Calculated properties

| Formula | Symmetry | System | Functional | Remark | Result |
|---|---|---|---|---|---|
| C2 O8 Si1 W1 | Pm | - | r2SCAN meta-GGA | doubtful: a missing or small moment may come from starting with too little spin, or none | average DOS within approximately ±0.4 eV of the Fermi level 0.170 states/eV per atom |
| TiPt7Si5Ge3 | Pm | - | DFT (PBEsol) | - | average DOS within approximately ±0.4 eV of the Fermi level 0.401 states/eV per atom |
| ordered W0.5Mo0.5Te2 | Pm | (001) in-plane biaxial strain of +3%, no out-of-plane cell relaxation | DFT (PBE) | - | average DOS within approximately ±0.4 eV of the Fermi level 0.366 states/eV per atom |
| Cd1 Mn2 Te3 | P3m1 | - | DFT (PBE) | - | average DOS within approximately ±0.4 eV of the Fermi level 0.295 states/eV per atom; highest spin moment of any atom 4.087 Bohr magnetons |
| Cr1 Hf4 N6 Nb1 | P-3m1 | - | DFT (PBEsol) | - | average DOS within approximately ±0.4 eV of the Fermi level 0.314 states/eV per atom; spin polarisation near the Fermi level -9.42 %; highest spin moment of any atom 1.815 Bohr magnetons |
| HfWTi2O8 | Cmmm | -2% uniaxial strain along [100] | r2SCAN meta-GGA | - | average DOS within approximately ±0.4 eV of the Fermi level 0.310 states/eV per atom; spin polarisation near the Fermi level 71.92 %; highest spin moment of any atom 0.570 Bohr magnetons; strain energy per atom 6.828 meV atom⁻¹; σ (uniaxial, tension positive) -9.970 GPa |
| Ca1 Cu3 O12 Os4 | Im-3 | - | SCAN | - | average DOS within approximately ±0.4 eV of the Fermi level 0.517 states/eV per atom; spin polarisation near the Fermi level 8.17 %; highest spin moment of any atom 1.319 Bohr magnetons |
| In6 N1 P3 Sb2 | P3m1 | -1.6% uniaxial strain parallel to [1-100] | rSCAN | doubtful: the k-mesh, or the interpolation on it, may be too coarse | average DOS within approximately ±0.4 eV of the Fermi level 0.074 states/eV per atom |
| Ni2 O4 Zn1 | Fd-3m | FM spin arrangement | DFT-LDA | - | average DOS within approximately ±0.4 eV of the Fermi level 0.621 states/eV per atom; spin polarisation near the Fermi level 60.50 %; highest spin moment of any atom 0.658 Bohr magnetons |
| O6 Re1 W1 | I4/mmm | - | DFT (PBEsol) | doubtful: the k-mesh, or the interpolation on it, may be too coarse | average DOS within approximately ±0.4 eV of the Fermi level 0.148 states/eV per atom |
| Ti3C2Ge MAX phase | - | - | DFT (PBE) | - | average DOS within approximately ±0.4 eV of the Fermi level 0.316 states/eV per atom |
| In3 N2 P1 | P3m1 | - | DFT (PBE) | - | average DOS within approximately ±0.4 eV of the Fermi level 0.075 states/eV per atom |